DFT results

At the DFT-HSE06 level, Cd2OS (P3m1, no. 156) (at a pressure of 1 GPa) shows a V/N of 20.3 Å^3/atom.
At the PET-MAD-S 1.6+D3(BJ) (machine-learned potential) level, SrN3Cl (P21/m, no. 11) shows a formation energy from the elements of -1.13 eV per atom.
At the optB86b-vdW level, SrCaIr2Fe2Si4 (C222) (on the lattice of SrCaIr2Fe2Ge4) shows a density of states within about 0.2 eV of the Fermi energy of 0.636 states/eV per atom.
At the DFT-PBEsol level, CoCr2SnO6 (R3) shows a V/N of 10.2 Å^3/atom.